First-principles data

According to r2SCAN+rVV10, rhombohedral NaSbTe2 [R-3m, no. 166] has a ΔE_f of -0.54 eV atom⁻¹.
At the HSE06 level, tetragonal AcVO3 [I4/mcm, no. 140] shows a ΔE_f of -3.24 eV atom⁻¹.